Relaxed structures from a DFT study of an adlayer of Me-amd on Al/Cu-terminated θ-CuAl2(101)

They can include metastable forms and reference structures, such as a clean host or a free molecule. Learned potentials proposed many of the starting structures, and made any amorphous part.

A slab (Al48C12Cu24H27N6), relaxed in rev-vdW-DF2 with the first 30 atoms held:
117
Lattice="12.0884 0 0 -3.0221 11.6434 0 0 0 25" pbc="T T F"
Al 3.979 2.763 6
Al 10.023 2.763 6
Al 0.957 6.644 6
Al 7.001 6.644 6
Al -2.065 10.525 6
Al 3.979 10.525 6
Cu 0 1.254 6.348
Cu 6.044 1.254 6.348
Cu 3.022 5.135 6.348
Cu 9.066 5.135 6.348
Cu 0 9.016 6.348
Cu 6.044 9.016 6.348
Al 0.957 3.626 6.696
Al 7.001 3.626 6.696
Al 3.979 7.507 6.696
Al 10.023 7.507 6.696
Al 0.957 11.388 6.696
Al 7.001 11.388 6.696
Al 2.065 1.235 7.896
Al 8.11 1.235 7.896
Al -0.957 5.116 7.896
Al 5.088 5.116 7.896
Al 2.065 8.997 7.896
Al 8.11 8.997 7.896
Cu 3.022 3.607 8.244
Cu 9.066 3.607 8.244
Cu 0 7.488 8.244
Cu 6.044 7.488 8.244
Cu 3.022 11.369 8.244
Cu 9.066 11.369 8.244
Al 11.07 2.043 8.573
Al 5.048 2.057 8.578
Al 2.01 5.956 8.589
Al 8.091 5.965 8.627
Al -0.976 9.84 8.582
Al 5.07 9.872 8.572
Al 0.987 3.522 9.727
Al 6.99 3.56 9.678
Al 3.982 7.472 9.662
Al 10.039 7.498 9.722
Al 0.95 11.341 9.725
Al 7.015 11.326 9.722
Cu 2.998 9.842 10.115
Cu 9.039 9.799 10.125
Cu 3.019 2.026 10.195
Cu -0.073 5.953 10.237
Cu 6.043 5.959 10.23
Cu 8.983 2.072 10.278
Al 10.272 4.196 10.304
Al 1.009 0.419 10.46
Al 7.058 8.243 10.45
Al 0.906 8.337 10.506
Al 6.933 0.597 10.579
Al 4.064 4.248 10.563
Al 2.049 5.917 11.491
Al 11.117 1.843 11.616
Al 5.057 9.711 11.56
Al -1.005 9.735 11.722
Cu 6.133 4.211 11.925
Cu 3.004 8.222 11.88
Cu 3.009 0.315 11.985
Cu 9.112 0.307 11.953
Al 5.054 1.9 12.042
Cu 0.165 4.206 11.977
Cu 9.091 8.184 11.981
Al 10.176 6.028 12.179
Al 8.501 3.76 12.258
Al 4.576 6.388 12.289
Al 7.75 10.24 12.343
Al 2.075 10.669 12.33
Al 1.624 2.327 12.383
Al 7.463 6.316 12.487
N -1.278 5.315 13.89
H 0.075 6.92 13.874
N 5.15 1.685 14.014
H 4.148 3.51 14.041
N 9.341 3.501 14.005
H 8.011 1.892 14.135
N 2.779 11.092 14.096
H 2.773 5.496 14.218
N 4.715 6.269 14.229
H 3.417 9.109 14.239
N 6.988 6.758 14.351
C 10.293 4.26 14.555
C -0.31 6.173 14.585
H 9.001 7.28 14.558
C 5.589 0.63 14.704
C 4.689 2.862 14.746
C 8.788 2.368 14.754
C 3.46 5.983 14.927
C 5.793 6.624 14.94
C 3.373 10.008 14.878
H 9.546 1.595 14.97
H 0.551 5.603 14.967
H 5.527 3.464 15.147
C 8.103 7.212 15.186
H 4.41 10.238 15.184
H 2.956 6.898 15.287
H -0.777 6.718 15.426
H 3.994 2.6 15.561
H 7.933 8.22 15.6
H 8.309 2.688 15.696
H -0.184 3.598 15.79
H 3.604 5.294 15.775
H 2.78 9.758 15.776
C 10.859 3.93 15.911
H 8.307 6.514 16.02
C 5.843 0.739 16.189
H 10.308 3.133 16.415
C 5.673 6.904 16.419
H 6.803 0.275 16.452
H 5.86 1.778 16.53
H -1.219 4.815 16.563
H 6.13 7.876 16.655
H 5.06 0.204 16.753
H 4.635 6.925 16.758
H 6.216 6.147 17.008

A slab (Al48C12Cu24H27N6), relaxed in rev-vdW-DF2 with the first 30 atoms held:
117
Lattice="12.0884 0 0 -3.0221 11.6434 0 0 0 25" pbc="T T F"
Al 3.979 2.763 6
Al 10.023 2.763 6
Al 0.957 6.644 6
Al 7.001 6.644 6
Al -2.065 10.525 6
Al 3.979 10.525 6
Cu 0 1.254 6.348
Cu 6.044 1.254 6.348
Cu 3.022 5.135 6.348
Cu 9.066 5.135 6.348
Cu 0 9.016 6.348
Cu 6.044 9.016 6.348
Al 0.957 3.626 6.696
Al 7.001 3.626 6.696
Al 3.979 7.507 6.696
Al 10.023 7.507 6.696
Al 0.957 11.388 6.696
Al 7.001 11.388 6.696
Al 2.065 1.235 7.896
Al 8.11 1.235 7.896
Al -0.957 5.116 7.896
Al 5.088 5.116 7.896
Al 2.065 8.997 7.896
Al 8.11 8.997 7.896
Cu 3.022 3.607 8.244
Cu 9.066 3.607 8.244
Cu 0 7.488 8.244
Cu 6.044 7.488 8.244
Cu 3.022 11.369 8.244
Cu 9.066 11.369 8.244
Al 11.069 2.042 8.572
Al 5.048 2.057 8.577
Al 2.009 5.956 8.59
Al 8.09 5.964 8.627
Al -0.976 9.84 8.582
Al 5.069 9.871 8.572
Al 0.987 3.523 9.727
Al 6.99 3.56 9.678
Al 3.981 7.472 9.663
Al 10.039 7.496 9.722
Al 0.95 11.341 9.726
Al 7.016 11.324 9.722
Cu 2.999 9.841 10.116
Cu 9.039 9.797 10.125
Cu 3.019 2.027 10.196
Cu -0.074 5.954 10.239
Cu 6.041 5.96 10.23
Cu 8.983 2.07 10.276
Al 10.273 4.195 10.304
Al 1.006 0.418 10.458
Al 7.059 8.242 10.451
Al 0.908 8.336 10.506
Al 6.933 0.594 10.579
Al 4.06 4.252 10.562
Al 2.049 5.918 11.493
Al 11.114 1.841 11.615
Al 5.056 9.708 11.565
Al -1.004 9.734 11.721
Cu 6.128 4.213 11.922
Cu 3.006 8.222 11.883
Cu 3.004 0.314 11.982
Cu 9.111 0.303 11.95
Al 5.051 1.901 12.032
Cu 0.163 4.206 11.977
Cu 9.093 8.181 11.981
Al 10.177 6.023 12.184
Al 8.495 3.757 12.25
Al 4.578 6.391 12.298
Al 7.749 10.236 12.344
Al 2.069 10.667 12.328
Al 1.619 2.325 12.381
Al 7.464 6.314 12.485
N -1.284 5.299 13.894
H 0.066 6.906 13.895
N 5.129 1.687 14.005
H 4.124 3.512 14.019
N 9.331 3.487 13.997
H 7.986 1.889 14.12
N 2.76 11.096 14.098
H 2.75 5.572 14.215
N 4.721 6.264 14.241
H 3.402 9.115 14.248
N 6.998 6.74 14.355
H 8.993 7.336 14.542
C 10.286 4.238 14.552
C -0.317 6.15 14.598
C 5.562 0.635 14.701
C 8.773 2.351 14.738
C 4.66 2.866 14.73
H 9.525 1.569 14.941
C 3.463 5.994 14.938
C 3.347 10.013 14.886
H 0.546 5.578 14.973
C 5.808 6.593 14.951
H 5.493 3.469 15.138
C 8.118 7.186 15.188
H 4.38 10.246 15.204
H -0.785 6.686 15.445
H 3.001 6.909 15.351
H 3.958 2.604 15.539
H 8.304 2.667 15.688
H 3.586 5.257 15.749
H 7.917 8.154 15.676
H -0.185 3.571 15.776
H 2.744 9.762 15.777
C 10.854 3.893 15.902
H 8.378 6.443 15.965
C 5.799 0.747 16.189
H 10.31 3.084 16.395
C 5.709 6.84 16.436
H 6.754 0.279 16.465
H 5.818 1.787 16.526
H -1.229 4.769 16.568
H 5.007 0.217 16.745
H 6.033 7.867 16.664
H 4.695 6.712 16.82
H 6.381 6.167 16.991

A slab (Al48C12Cu24H27N6), relaxed in rev-vdW-DF2 with the first 30 atoms held:
117
Lattice="12.0884 0 0 -3.0221 11.6434 0 0 0 25" pbc="T T F"
Al 3.979 2.763 6
Al 10.023 2.763 6
Al 0.957 6.644 6
Al 7.001 6.644 6
Al -2.065 10.525 6
Al 3.979 10.525 6
Cu 0 1.254 6.348
Cu 6.044 1.254 6.348
Cu 3.022 5.135 6.348
Cu 9.066 5.135 6.348
Cu 0 9.016 6.348
Cu 6.044 9.016 6.348
Al 0.957 3.626 6.696
Al 7.001 3.626 6.696
Al 3.979 7.507 6.696
Al 10.023 7.507 6.696
Al 0.957 11.388 6.696
Al 7.001 11.388 6.696
Al 2.065 1.235 7.896
Al 8.11 1.235 7.896
Al -0.957 5.116 7.896
Al 5.088 5.116 7.896
Al 2.065 8.997 7.896
Al 8.11 8.997 7.896
Cu 3.022 3.607 8.244
Cu 9.066 3.607 8.244
Cu 0 7.488 8.244
Cu 6.044 7.488 8.244
Cu 3.022 11.369 8.244
Cu 9.066 11.369 8.244
Al 5.056 2.081 8.593
Al 11.098 2.067 8.592
Al 2.038 5.96 8.554
Al 8.082 5.972 8.574
Al -0.982 9.844 8.601
Al 5.027 9.836 8.579
Al 0.937 3.571 9.686
Al 6.986 3.584 9.687
Al 3.986 7.442 9.697
Al 10.015 7.449 9.745
Al 6.99 11.328 9.67
Al 0.97 11.368 9.675
Cu -0.042 5.93 10.108
Cu 6.02 5.949 10.122
Cu 8.992 9.786 10.121
Cu 3.003 2.055 10.223
Cu 9.045 2.069 10.194
Cu 3.033 9.828 10.24
Al 4.092 4.318 10.479
Al 10.095 4.34 10.482
Al 0.922 8.258 10.461
Al 0.783 0.605 10.597
Al 6.801 8.322 10.572
Al 6.815 0.587 10.687
Al 2.034 5.807 11.506
Al 8.066 5.898 11.559
Al -1.074 9.751 11.601
Cu 2.948 0.346 11.914
Cu 9.034 0.391 11.866
Cu 3.003 8.015 11.908
Al 4.985 2.068 12.04
Al 11.071 2.067 12.023
Cu 0.056 4.335 11.966
Cu 6.14 4.316 11.966
Cu 9.04 8.176 12.017
Al 4.829 9.849 12.127
Al 7.65 10.273 12.238
Al 2.126 3.077 12.338
Al 8.2 3.056 12.342
Al -1.396 6.358 12.33
Al 1.632 10.28 12.258
Al 4.729 6.342 12.358
H 0.354 0.592 13.842
H 0.147 8.557 13.844
H 6.375 0.715 13.891
N 2.113 9.291 13.909
N 10.809 1.898 13.981
N 4.725 1.995 14.004
N 4.329 9.996 14.075
N 8.89 3.208 14.158
N 2.779 3.262 14.159
H 1.155 4.564 14.388
H 7.307 4.558 14.412
H 5.919 11.295 14.45
C 1.002 8.562 14.535
C -0.251 1.076 14.625
C 3.245 9.447 14.627
C 5.762 1.203 14.665
C 9.919 2.547 14.727
C 3.827 2.642 14.739
H 1.264 7.509 14.732
C 8.123 4.123 15.01
C 1.973 4.152 15
C 5.356 10.516 14.986
H 11.406 0.273 15.245
H 0.439 1.678 15.24
H 5.333 0.404 15.295
H 6.441 1.821 15.275
H 6.084 9.743 15.293
H 2.57 5 15.381
H 8.748 4.955 15.377
H 0.668 9.038 15.473
H 1.515 3.632 15.86
H 7.665 3.618 15.879
H 4.913 10.974 15.886
H 2.874 7.93 16.091
C 3.264 8.957 16.054
C 10.05 2.585 16.23
C 3.966 2.724 16.239
H 4.137 3.77 16.541
H 4.275 8.951 16.469
H 10.854 1.943 16.597
H 4.794 2.122 16.619
H 10.254 3.616 16.562
H 9.111 2.275 16.712
H 3.041 2.395 16.737
H 2.617 9.569 16.704

A slab (Al48C12Cu24H27N6), relaxed in rev-vdW-DF2 with the first 30 atoms held:
117
Lattice="12.0884 0 0 -3.0221 11.6434 0 0 0 25" pbc="T T F"
Al 3.979 2.763 6
Al 10.023 2.763 6
Al 0.957 6.644 6
Al 7.001 6.644 6
Al -2.065 10.525 6
Al 3.979 10.525 6
Cu 0 1.254 6.348
Cu 6.044 1.254 6.348
Cu 3.022 5.135 6.348
Cu 9.066 5.135 6.348
Cu 0 9.016 6.348
Cu 6.044 9.016 6.348
Al 0.957 3.626 6.696
Al 7.001 3.626 6.696
Al 3.979 7.507 6.696
Al 10.023 7.507 6.696
Al 0.957 11.388 6.696
Al 7.001 11.388 6.696
Al 2.065 1.235 7.896
Al 8.11 1.235 7.896
Al -0.957 5.116 7.896
Al 5.088 5.116 7.896
Al 2.065 8.997 7.896
Al 8.11 8.997 7.896
Cu 3.022 3.607 8.244
Cu 9.066 3.607 8.244
Cu 0 7.488 8.244
Cu 6.044 7.488 8.244
Cu 3.022 11.369 8.244
Cu 9.066 11.369 8.244
Al 5.058 2.082 8.593
Al 11.097 2.066 8.593
Al 2.043 5.964 8.557
Al 8.083 5.971 8.574
Al -0.979 9.844 8.599
Al 5.027 9.833 8.578
Al 0.939 3.571 9.686
Al 6.987 3.584 9.688
Al 3.984 7.448 9.724
Al 10.017 7.446 9.743
Al 6.987 11.329 9.666
Al 0.968 11.37 9.671
Cu -0.04 5.93 10.11
Cu 6.019 5.952 10.122
Cu 9.001 9.784 10.112
Cu 3.003 2.056 10.221
Cu 9.043 2.062 10.195
Cu 3.039 9.822 10.236
Al 4.095 4.319 10.477
Al 10.096 4.332 10.483
Al 0.928 8.261 10.454
Al 0.783 0.606 10.595
Al 6.81 8.324 10.579
Al 6.811 0.573 10.696
Al 2.038 5.812 11.502
Al 8.066 5.895 11.556
Al -1.069 9.751 11.609
Cu 2.94 0.355 11.917
Cu 9.021 0.385 11.877
Al 4.988 2.064 12.041
Al 11.064 2.058 12.027
Cu 0.062 4.328 11.966
Cu 6.14 4.315 11.964
Cu 2.99 8.029 11.952
Cu 9.044 8.177 12.011
Al 4.859 9.82 12.128
Al 1.635 10.3 12.231
Al 7.692 10.31 12.21
Al 8.188 3.035 12.345
Al 2.135 3.076 12.343
Al -1.409 6.34 12.328
Al 4.73 6.343 12.36
H 0.355 8.184 13.661
N 2.156 9.243 13.844
H 0.328 0.578 13.865
H 6.365 0.689 13.903
N 10.809 1.918 13.988
N 4.741 2.003 14.008
N 4.382 9.908 14.099
N 8.879 3.213 14.158
N 2.805 3.286 14.158
H 7.25 4.505 14.413
H 1.172 4.578 14.384
H 6.321 10.61 14.44
C 1.028 8.525 14.46
C -0.245 1.111 14.641
C 3.233 9.501 14.632
C 5.767 1.202 14.673
C 9.925 2.581 14.728
C 3.855 2.671 14.739
C 8.098 4.124 15.002
C 2.007 4.191 14.991
H 1.369 7.631 15.007
C 5.447 10.296 15.027
H 0.432 9.168 15.133
H 0.475 1.731 15.203
H 11.418 0.349 15.315
H 5.327 0.427 15.325
H 6.466 1.817 15.265
H 8.697 4.995 15.321
H 2.602 5.057 15.332
H 5.756 9.462 15.681
H 5.152 11.156 15.659
H 7.688 3.631 15.9
H 1.574 3.691 15.875
C 3.123 9.287 16.122
C 10.085 2.671 16.227
C 4.011 2.784 16.236
H 3.56 8.307 16.388
H 10.198 3.724 16.527
H 4.145 3.841 16.517
H 2.086 9.299 16.467
H 10.953 2.117 16.59
H 4.869 2.222 16.613
H 9.189 2.288 16.74
H 3.684 10.049 16.676
H 3.108 2.426 16.753

A slab (Al48C16Cu24H36N8), relaxed in rev-vdW-DF2 with the first 30 atoms held:
132
Lattice="12.0884 0 0 -3.0221 11.6434 0 0 0 25" pbc="T T F"
Al 3.979 2.763 6
Al 10.023 2.763 6
Al 0.957 6.644 6
Al 7.001 6.644 6
Al -2.065 10.525 6
Al 3.979 10.525 6
Cu 0 1.254 6.348
Cu 6.044 1.254 6.348
Cu 3.022 5.135 6.348
Cu 9.066 5.135 6.348
Cu 0 9.016 6.348
Cu 6.044 9.016 6.348
Al 0.957 3.626 6.696
Al 7.001 3.626 6.696
Al 3.979 7.507 6.696
Al 10.023 7.507 6.696
Al 0.957 11.388 6.696
Al 7.001 11.388 6.696
Al 2.065 1.235 7.896
Al 8.11 1.235 7.896
Al -0.957 5.116 7.896
Al 5.088 5.116 7.896
Al 2.065 8.997 7.896
Al 8.11 8.997 7.896
Cu 3.022 3.607 8.244
Cu 9.066 3.607 8.244
Cu 0 7.488 8.244
Cu 6.044 7.488 8.244
Cu 3.022 11.369 8.244
Cu 9.066 11.369 8.244
Al 5.045 2.062 8.567
Al 11.089 2.059 8.559
Al 1.998 5.952 8.592
Al 8.073 5.956 8.61
Al -1.004 9.831 8.564
Al 5.063 9.857 8.596
Al 10.045 7.475 9.646
Al 0.997 3.53 9.736
Al 6.983 3.567 9.657
Al 3.968 7.464 9.662
Al 0.928 11.335 9.66
Al 7.003 11.361 9.659
Cu 2.957 9.831 10.099
Cu 3.008 2.025 10.173
Cu 8.984 2.072 10.235
Cu 6.016 5.949 10.222
Cu 9.043 9.792 10.199
Al 10.299 4.162 10.292
Cu -0.082 5.963 10.255
Al 1.019 0.389 10.481
Al 6.966 8.268 10.46
Al 6.926 0.631 10.556
Al 4.025 4.256 10.566
Al 0.734 8.434 10.667
Al 2.042 5.943 11.48
Al 11.11 1.809 11.618
Al 5.037 9.767 11.584
Cu 9.004 8.016 11.823
Cu 3.05 0.307 11.919
Cu 9.097 0.324 11.898
Cu 6.099 4.189 11.897
Cu 2.981 8.244 11.869
Cu 0.176 4.178 11.978
Al -1.174 9.773 12.034
Al 5.024 1.927 12.065
Al 8.476 3.697 12.208
Al 10.171 5.954 12.168
Al 4.567 6.409 12.304
Al 7.885 10.423 12.301
Al 2.185 10.788 12.279
Al 1.629 2.282 12.399
Al 7.436 6.227 12.451
N -1.264 5.185 13.858
H 0.105 6.765 13.883
N 5.126 1.725 14.048
N 9.283 3.433 13.972
H 0.538 9.111 14.019
N -1.454 9.753 14.014
H 7.834 1.936 14.133
H 4.197 3.591 14.065
N 2.76 11.134 14.116
H 3.374 9.144 14.248
N 8.35 10.237 14.183
H 2.637 6.347 14.255
N 4.718 6.331 14.261
N 7.031 6.597 14.355
H 6.292 10.466 14.42
C 10.285 4.13 14.511
H 9.012 7.223 14.541
C -0.274 5.995 14.572
C 5.54 0.661 14.737
C 8.673 2.335 14.725
C -0.193 9.541 14.724
C -2.529 10.052 14.745
C 4.683 2.91 14.779
H 9.376 1.504 14.896
H 0.589 5.401 14.911
C 3.252 10.015 14.915
C 3.451 6.234 14.985
C 5.851 6.441 14.967
C 7.187 10.393 15.058
H 0.236 10.489 15.094
H 5.53 3.47 15.221
C 8.205 6.851 15.191
H -0.72 6.507 15.447
H 4.238 10.22 15.368
H 3.32 5.258 15.486
H 3.95 2.665 15.567
H -0.298 8.839 15.568
H 8.263 2.676 15.694
H -0.154 3.416 15.655
H 8.57 5.934 15.693
H 3.333 7.035 15.736
H 7.054 9.531 15.735
H 2.553 9.73 15.725
H 7.227 11.315 15.667
C 10.89 3.729 15.831
H 8.012 7.614 15.962
C 5.737 0.741 16.233
C -2.364 10.204 16.241
H 10.361 2.897 16.302
H 6.687 0.272 16.525
H -1.174 4.573 16.537
C 5.793 6.39 16.477
H -1.476 10.815 16.46
H 5.738 1.773 16.596
H -2.211 9.226 16.726
H 8.86 10.68 16.71
H 4.935 0.194 16.761
H 4.946 5.788 16.823
H 6.711 5.963 16.896
H 5.673 7.402 16.902

A slab (Al48C16Cu24H36N8), relaxed in rev-vdW-DF2 with the first 30 atoms held:
132
Lattice="12.0884 0 0 -3.0221 11.6434 0 0 0 25" pbc="T T F"
Al 3.979 2.763 6
Al 10.023 2.763 6
Al 0.957 6.644 6
Al 7.001 6.644 6
Al -2.065 10.525 6
Al 3.979 10.525 6
Cu 0 1.254 6.348
Cu 6.044 1.254 6.348
Cu 3.022 5.135 6.348
Cu 9.066 5.135 6.348
Cu 0 9.016 6.348
Cu 6.044 9.016 6.348
Al 0.957 3.626 6.696
Al 7.001 3.626 6.696
Al 3.979 7.507 6.696
Al 10.023 7.507 6.696
Al 0.957 11.388 6.696
Al 7.001 11.388 6.696
Al 2.065 1.235 7.896
Al 8.11 1.235 7.896
Al -0.957 5.116 7.896
Al 5.088 5.116 7.896
Al 2.065 8.997 7.896
Al 8.11 8.997 7.896
Cu 3.022 3.607 8.244
Cu 9.066 3.607 8.244
Cu 0 7.488 8.244
Cu 6.044 7.488 8.244
Cu 3.022 11.369 8.244
Cu 9.066 11.369 8.244
Al 5.045 2.062 8.567
Al 11.089 2.058 8.559
Al 1.997 5.951 8.592
Al 8.072 5.956 8.61
Al -1.004 9.83 8.563
Al 5.062 9.857 8.596
Al 10.045 7.473 9.646
Al 0.996 3.529 9.735
Al 6.982 3.566 9.657
Al 3.967 7.464 9.661
Al 0.928 11.335 9.66
Al 7.004 11.359 9.658
Cu 2.958 9.831 10.099
Cu 3.008 2.024 10.173
Cu 8.985 2.07 10.235
Cu 6.015 5.949 10.22
Cu 9.044 9.79 10.2
Al 10.298 4.161 10.293
Cu -0.084 5.962 10.256
Al 1.02 0.387 10.481
Al 6.968 8.267 10.46
Al 6.928 0.63 10.557
Al 4.021 4.257 10.565
Al 0.736 8.433 10.664
Al 2.039 5.943 11.482
Al 11.112 1.808 11.616
Al 5.038 9.763 11.585
Cu 9.006 8.011 11.824
Cu 3.051 0.307 11.919
Cu 9.101 0.318 11.896
Cu 6.093 4.191 11.896
Cu 2.981 8.244 11.869
Cu 0.176 4.176 11.976
Al -1.17 9.77 12.031
Al 5.024 1.928 12.064
Al 8.468 3.696 12.202
Al 10.169 5.947 12.175
Al 4.564 6.407 12.305
Al 7.894 10.424 12.305
Al 2.187 10.789 12.278
Al 1.629 2.28 12.399
Al 7.432 6.227 12.453
N -1.278 5.169 13.868
H 0.097 6.744 13.905
N 5.126 1.725 14.048
N 9.271 3.415 13.964
H 0.549 9.101 14.003
N -1.445 9.738 14.01
H 7.842 1.896 14.095
H 4.197 3.592 14.065
N 2.762 11.135 14.115
H 3.374 9.145 14.247
N 8.362 10.232 14.186
H 2.63 6.332 14.25
N 4.711 6.328 14.263
N 7.024 6.595 14.357
H 6.309 10.492 14.425
C 10.269 4.11 14.512
C -0.286 5.971 14.588
H 9.007 7.21 14.55
C 5.541 0.662 14.736
C 8.663 2.307 14.703
C -0.182 9.52 14.715
C -2.517 10.032 14.745
C 4.685 2.911 14.779
H 9.375 1.485 14.885
H 0.575 5.37 14.924
C 3.257 10.017 14.913
C 3.443 6.231 14.983
C 5.844 6.438 14.969
C 7.201 10.392 15.063
H 0.245 10.464 15.097
H 5.532 3.471 15.22
C 8.198 6.839 15.196
H 4.246 10.221 15.361
H 3.315 5.258 15.492
H -0.731 6.479 15.466
H -0.283 8.806 15.55
H 3.953 2.666 15.568
H 8.231 2.639 15.665
H -0.184 3.365 15.657
H 8.557 5.919 15.696
H 3.317 7.037 15.727
H 7.051 9.519 15.723
H 2.562 9.734 15.727
H 7.256 11.3 15.689
C 10.867 3.7 15.832
H 8.007 7.599 15.97
C 5.738 0.743 16.233
C -2.348 10.161 16.243
H 10.32 2.881 16.305
H 6.682 0.264 16.527
H -1.18 4.544 16.536
C 5.792 6.384 16.48
H -1.48 10.798 16.467
H 5.75 1.775 16.593
H -2.155 9.18 16.706
H 8.864 10.596 16.729
H 4.93 0.206 16.76
H 4.913 5.838 16.834
H 6.687 5.896 16.886
H 5.748 7.4 16.909

A slab (Al48C16Cu24H36N8), relaxed in rev-vdW-DF2 with the first 30 atoms held:
132
Lattice="12.0884 0 0 -3.0221 11.6434 0 0 0 25" pbc="T T F"
Al 3.979 2.763 6
Al 10.023 2.763 6
Al 0.957 6.644 6
Al 7.001 6.644 6
Al -2.065 10.525 6
Al 3.979 10.525 6
Cu 0 1.254 6.348
Cu 6.044 1.254 6.348
Cu 3.022 5.135 6.348
Cu 9.066 5.135 6.348
Cu 0 9.016 6.348
Cu 6.044 9.016 6.348
Al 0.957 3.626 6.696
Al 7.001 3.626 6.696
Al 3.979 7.507 6.696
Al 10.023 7.507 6.696
Al 0.957 11.388 6.696
Al 7.001 11.388 6.696
Al 2.065 1.235 7.896
Al 8.11 1.235 7.896
Al -0.957 5.116 7.896
Al 5.088 5.116 7.896
Al 2.065 8.997 7.896
Al 8.11 8.997 7.896
Cu 3.022 3.607 8.244
Cu 9.066 3.607 8.244
Cu 0 7.488 8.244
Cu 6.044 7.488 8.244
Cu 3.022 11.369 8.244
Cu 9.066 11.369 8.244
Al 5.045 2.062 8.567
Al 11.089 2.059 8.559
Al 1.997 5.952 8.592
Al 8.073 5.956 8.61
Al -1.004 9.831 8.564
Al 5.063 9.857 8.596
Al 10.046 7.474 9.646
Al 0.997 3.529 9.735
Al 6.982 3.566 9.658
Al 3.967 7.464 9.662
Al 0.928 11.335 9.66
Al 7.003 11.36 9.658
Cu 2.957 9.831 10.099
Cu 3.008 2.025 10.174
Cu 8.984 2.072 10.235
Cu 6.016 5.95 10.221
Cu 9.044 9.791 10.199
Al 10.299 4.162 10.292
Cu -0.083 5.963 10.255
Al 1.019 0.388 10.481
Al 6.967 8.268 10.46
Al 6.927 0.631 10.556
Al 4.023 4.257 10.565
Al 0.735 8.434 10.666
Al 2.042 5.944 11.48
Al 11.11 1.808 11.618
Al 5.037 9.765 11.585
Cu 9.005 8.014 11.823
Cu 3.05 0.306 11.919
Cu 9.099 0.321 11.897
Cu 6.097 4.192 11.897
Cu 2.981 8.245 11.87
Cu 0.176 4.177 11.976
Al -1.172 9.771 12.032
Al 5.023 1.929 12.061
Al 8.473 3.697 12.205
Al 10.17 5.951 12.17
Al 4.566 6.409 12.306
Al 7.89 10.425 12.303
Al 2.188 10.79 12.279
Al 1.626 2.279 12.399
Al 7.434 6.228 12.453
N -1.271 5.18 13.863
H 0.104 6.755 13.89
N 5.119 1.729 14.044
N 9.278 3.427 13.969
H 0.546 9.111 14.009
N -1.449 9.744 14.012
H 7.843 1.914 14.114
H 4.182 3.591 14.057
N 2.762 11.141 14.115
N 8.356 10.235 14.185
H 2.634 6.341 14.253
N 4.715 6.333 14.263
H 3.384 9.154 14.25
N 7.028 6.599 14.357
H 6.302 10.492 14.421
C 10.276 4.125 14.513
H 9.011 7.218 14.547
C -0.279 5.987 14.578
C 5.535 0.667 14.735
C 8.667 2.326 14.718
C -0.186 9.531 14.719
C -2.523 10.038 14.745
C 4.669 2.913 14.773
H 9.376 1.504 14.905
H 0.582 5.388 14.918
C 3.258 10.025 14.916
C 3.447 6.238 14.986
C 5.848 6.444 14.969
C 7.194 10.395 15.059
H 0.238 10.478 15.098
H 5.511 3.477 15.218
C 8.202 6.847 15.194
H 4.244 10.235 15.369
H 3.319 5.266 15.495
H -0.724 6.5 15.452
H 3.934 2.665 15.558
H -0.287 8.821 15.557
H 8.237 2.668 15.678
H -0.175 3.391 15.662
H 8.564 5.928 15.696
H 3.324 7.045 15.729
H 7.045 9.524 15.723
H 2.561 9.738 15.726
H 7.247 11.306 15.683
C 10.874 3.724 15.836
H 8.01 7.609 15.966
C 5.727 0.749 16.232
C -2.356 10.173 16.243
H 10.331 2.905 16.312
H 6.677 0.282 16.528
H -1.175 4.572 16.535
C 5.796 6.395 16.48
H -1.489 10.813 16.466
H 5.726 1.782 16.593
H -2.161 9.193 16.71
H 8.855 10.607 16.727
H 4.925 0.202 16.757
H 4.922 5.84 16.835
H 6.695 5.919 16.889
H 5.738 7.412 16.905
